DFT results

With PET-OMat-S (machine-learned potential), we obtain for a neutral vacancy on the Ta sublattice in HfTa2NbC4 (space group C2/m) (supercell size: 32 atoms, reference: pure elements) a formation energy of 4.7 eV.